DFT results

[GGA-PBEsol] IrNbSi (F-43m, no. 216): optical birefringence (extraordinary minus ordinary) = 0.000